First-principles data

We ran HISS on an interstitial N2 molecule in amorphous In-Ga-Zn oxide (In:Ga:Zn = 5:1:6) (remark: a learned potential made the glass; not checked against measurements; a lower hop is often missed; one hop doesn't show how mobile it is) and found that its standard deviation over sites beside voids of the lowest single-hop barrier (charge 0, N2 moves to another place) is 0.38 eV.
We ran r2SCAN meta-GGA on interstitial N2 in a-In2O3 (remark: a learned potential made the glass; not checked against measurements; a lower hop is often missed; one hop doesn't show how mobile it is; the sites that gave a value needn't be typical) and found that its standard deviation over sites beside voids of the lowest single-hop barrier (charge 0, N2 moves to another place) is 0.53 eV.